- Ba2ZrNbO6 (Fm-3m), bands: r2scan: constrained RPA (on r2SCAN's bands without spin) U_cRPA (frontier d bands) 2.6 eV, constrained-RPA Hund's rule coupling in the frontier d manifold 0.24 eV, U/W for the frontier d manifold in the constrained random-phase approximation 1.36, interionic electron-transfer cost normalised to the hopping-induced spread of the orbitals 0.98